Simulation summary

Q: What does PET-MAD-S 1.6 (machine-learned potential) give for monoclinic BeHg2ZnSeTe3 [#6]?
A: The Hill-averaged shear modulus GH is 20.03 GPa, the aggregate Young's modulus Y (VRH) is 52.46 GPa, the highest zone-center phonon frequency of the computed cell is 473.8 cm^-1, the ΔE_mix vs. Pmm2 Hg3ZnSeTe3 and Pmm2 Be3ZnSeTe3 is 7.716 meV atom⁻¹, the ν_VRH is 0.309 and the isotropic aggregate VP is 3.267 km s⁻¹.

Q: What does PET-MAD-S 1.6 (machine-learned potential) give for Ba2MgBi2 [Cmc21]?
A: The Hill-averaged shear modulus GH is 14.21 GPa, the aggregate Young's modulus Y (VRH) is 35.54 GPa, the ν_VRH is 0.251, the isotropic aggregate VP is 2.703 km s⁻¹, the aggregate shear-wave velocity VS is 1.559 km s⁻¹ and the θD from elastic constants is 149.8 K.

Q: What does MACE-MPA-0 (machine-learned potential) give for orthorhombic Hf3ZrN4O2 [#38]?
A: The Hill-averaged shear modulus GH is 34.64 GPa, the aggregate Young's modulus Y (VRH) is 95.27 GPa, the highest zone-center phonon frequency of the computed cell is 706.8 cm^-1, the ΔE_mix vs. I4/mmm Zr2N2O and I4/mmm Hf2N2O is -5.237 meV atom⁻¹, the ν_VRH is 0.375 and the isotropic aggregate VP is 5.083 km s⁻¹.

Q: What does PET-OMat-S+D3(BJ) (machine-learned potential) give for La3Au3As2PH3 [R3]?
A: The Hill-averaged shear modulus GH is 45.95 GPa, the aggregate Young's modulus Y (VRH) is 117.5 GPa, the highest zone-center phonon frequency of the computed cell is 1224 cm^-1, the ΔE_mix vs. P3m1 LaAuAsH and P3m1 LaAuPH is -2.626 meV atom⁻¹, the ν_VRH is 0.278 and the isotropic aggregate VP is 4.021 km s⁻¹.

Task: estimate the SevenNet-0 (machine-learned potential) result for orthorhombic MgZr3Pt2PdIn2 [#38].
Answer: Hill-averaged shear modulus GH 21.57 GPa, aggregate Young's modulus Y (VRH) 61.02 GPa, ν_VRH 0.415, isotropic aggregate VP 3.925 km s⁻¹, aggregate shear-wave velocity VS 1.497 km s⁻¹ and θD from elastic constants 187.4 K

Q: What does MACE-MPA-0 (machine-learned potential) give for tetragonal Sr8Ag [#139]?
A: The Hill-averaged shear modulus GH is 4.56 GPa, the aggregate Young's modulus Y (VRH) is 12.08 GPa, the second-order elastic constant C11 is 11.42 GPa, the second-order elastic constant C12 is 10.79 GPa, the second-order elastic constant C13 is 10.54 GPa and the second-order elastic constant C33 is 20.65 GPa.

Q: What does PET-MAD-S 1.6 (machine-learned potential) give for cubic Fr2NaAlCl6 [#225]?
A: The Hill-averaged shear modulus GH is 14.38 GPa, the aggregate Young's modulus Y (VRH) is 36.25 GPa, the second-order elastic constant C11 is 43.17 GPa, the second-order elastic constant C12 is 16.20 GPa, the second-order elastic constant C44 is 15.02 GPa and the ν_VRH is 0.260.

Task: estimate the r²SCAN result for orthorhombic ordered Hg0.25Zn0.75Te [#25].
Answer: Hill-averaged shear modulus GH 22.09 GPa, aggregate Young's modulus Y (VRH) 57.31 GPa, ν_VRH 0.297, isotropic aggregate VP 3.489 km s⁻¹, aggregate shear-wave velocity VS 1.875 km s⁻¹ and θD from elastic constants 200.7 K

Task: estimate the MACE-MPA-0 (machine-learned potential) result for monoclinic CuAgAu2Ga4O8 [#12].
Answer: Hill-averaged shear modulus GH 47.35 GPa, aggregate Young's modulus Y (VRH) 126.1 GPa, highest zone-center phonon frequency of the computed cell 577.3 cm^-1, ΔE_mix vs. R-3m AgAu3Ga4O8 and R-3m Cu3AgGa4O8 5.334 meV atom⁻¹, ν_VRH 0.332 and isotropic aggregate VP 4.798 km s⁻¹

Task: estimate the r²SCAN result for tetragonal RhCo [#141] (remark: doubtful).
Answer: Hill-averaged shear modulus GH 94.50 GPa, aggregate Young's modulus Y (VRH) 248.3 GPa, second-order elastic constant C11 297.7 GPa, second-order elastic constant C12 217.7 GPa, second-order elastic constant C13 166.4 GPa and second-order elastic constant C33 309.0 GPa

Task: estimate the r²SCAN result for CmCl3 [P63/m].
Answer: Hill-averaged shear modulus GH 20.93 GPa, aggregate Young's modulus Y (VRH) 53.67 GPa, second-order elastic constant C11 56.35 GPa, second-order elastic constant C12 21.23 GPa, second-order elastic constant C13 39.03 GPa and second-order elastic constant C33 77.74 GPa

Task: estimate the PBEsol result for orthorhombic Rb2PdF3Cl [#38].
Answer: Hill-averaged shear modulus GH 10.18 GPa, aggregate Young's modulus Y (VRH) 25.82 GPa, ν_VRH 0.267, isotropic aggregate VP 2.852 km s⁻¹ and aggregate shear-wave velocity VS 1.607 km s⁻¹